DFT results

formula	space group	method	E_f [eV atom⁻¹]
BaLaAg2Sb2	P-3m1	WC	-0.78
trigonal cesium lanthanum silver iodide (Cs2LaAgI6)	P-3m1	vdW-DF3-opt1	-1.62